| formula | symmetry | system | theory | remark | result |
|---|---|---|---|---|---|
| hexagonal gallium monotelluride | P63/mmc | Br_{Te} | HSE06 | - | (+/−) CTL above the VBM 0.74 eV; (+/−) CTL below the CBM 0.15 eV |
| stannite-type Cu2CdSiTe4(110) surface | - | a half layer of Cu termination above Te | r2SCAN+rVV10 | - | computed surface bandgap E_g 0.75 eV |
| RbTiBr3(010) surface | P-1 | RbBr termination above 2 Br | r2SCAN+U+rVV10 | - | scalar surface stress ½ Tr f (positive if tensile) 0.0 N/m |
| MgSbS2Br | C2/m | - | r2SCAN+rVV10 | - | hull distance 0.0 meV atom⁻¹; cohesion energy 3.49 eV/atom; density 4.15 g/cm³; DFT+SOC formation energy -1.032 eV/atom |
| monoclinic zirconium oxide | - | Ga_{Zr}–Si_{Zr} pair | r2SCAN | some electrons of Ga_Zr–Si_Zr(-3) may be the host's own; the host may rearrange around Ga_Zr–Si_Zr(-3) | metastable (2−/3−) CTL above the VBM 4.35 eV |
| CeSiO4 | I41/amd | interstitial O, in the growth that favours it most | r2SCAN with HSE06 band edges | - | defect formation energy with E_F halfway between the VBM and CBM 2.81 eV |
| Ca3Ga2P4 | C2/c | Cr_{Ga} | r2SCAN with HSE06 band edges | - | luminescence band width at 300 K for capture of an electron by the defect with charge 0 0.30 eV |
| zinc-blende gallium monoarsenide | F-43m | N_{As}–H_{i} pair | HSE06 | - | pairing energy (Fermi level at the valence band maximum, positive = bound) 1.34 eV; pairing energy (Fermi level in the middle of the gap, positive = bound) 1.34 eV; pairing energy (neutral defects, positive = bound) 1.68 eV |
| Ba2Pt | R-3m | Va_{Ba}^0, Ba-rich | r2SCAN+rVV10 | - | defect formation enthalpy ΔH_f 2.56 eV |
| double perovskite Sr2CaIrO6(10-1) surface | - | O termination above O, from the bulk band edges | r2SCAN | - | E_vac − E_VBM 5.26 eV |
| HgZnSe2 | Pna21 | (110) surface, ending in HgSe over HgSe, from the bulk band edges | HSE06 | - | electron affinity 4.81 eV |
| scandium oxysulphide(0001) surface | P63/mmc | O termination above Sc | r2SCAN | - | surface energy per unit area 0.98 J/m2 |
| BaYAgTe3 | Cmcm | Co_{Y}, in the growth that favours it most | r2SCAN+rVV10 with HSE06 band edges | further charges may be stable | defect formation energy with E_F halfway between the VBM and CBM 1.32 eV |
| BiSiTe3 | P-31m | I on Te's site | DD-RSH-CAM | - | (+/−) CTL above the VBM 0.95 eV; (+/−) CTL below the CBM 0.19 eV |
| Ga4AsP3 | P-43m | (100) surface, ending in half a plane of Ga over 2 P, from the bulk band edges | r2SCAN | - | E_vac − E_VBM 5.02 eV |
| caesium hexafluorozirconate | P-3m1 | Va_{F} | DD-RSH-CAM | - | (+/0) CTL above the VBM 10.03 eV; (+/0) CTL below the CBM 3.27 eV; (0/−) CTL above the VBM 11.72 eV; (0/−) CTL below the CBM 1.58 eV |
| 2H-barium nickel trioxide | - | Y_{Ba} | r2SCAN with HSE06 band edges | - | 0–0 transition energy for hole capture starting from charge state 0 2.27 eV; reorganization energy for hole capture by the q = 0 defect 0.91 eV; avg. phonon energy (h⁺ capture at q = 0) 48 meV; Huang–Rhys factor (lower bound) for hole capture in the 0 charge state 18.9; classical activation energy for non-radiative capture of a hole by the defect with charge 0 0.50 eV; emission peak energy for radiative hole capture in charge state 0 1.36 eV |
| Ga5P3Se3 | Pmm2 | H_{i} | r2SCAN with HSE06 band edges | - | (+/−) CTL above the VBM 1.25 eV; (+/−) CTL below the CBM 0.34 eV |
| InAlN2 | Pmc21 | Mg_{Al}, in equilibrium with the phases into which the crystal would decompose | r2SCAN with HSE06 band edges | further charges may be stable | E_f(q = 0, E_F = E_VBM) 1.79 eV; E_f(q = -1, E_F = E_VBM) 2.21 eV |
| Ta2Te3(20-1) surface | C2/m | Te termination above Te and Te | r2SCAN+rVV10 | - | outward displacement of the outermost Te atoms relative to the slab centre -0.01 Å |
| Cu2MgSiTeSe3 | Cm | Se vacancy, site 2a at 0.89 0 0.74 | DD-RSH-CAM | further charges may be stable | (2+/0) CTL above the VBM 0.38 eV; (2+/0) CTL below the CBM 1.89 eV |
| Cu3PSe3S(010) surface | Cm | a half layer of CuSe termination above CuPSeS, from the bulk band edges | HSE06 | - | E_vac − E_VBM 5.87 eV |
| AgIn2PSe2 | I-4m2 | P on Se's site | r2SCAN+rVV10 with HSE06 band edges | - | (0/−) CTL above the VBM 0.67 eV; (0/−) CTL below the CBM 0.18 eV |
| PbBiO(AsO4) | C2/m | (11-1) surface, ending in Pb over O | r2SCAN | - | surface energy per unit area 0.39 J/m2 |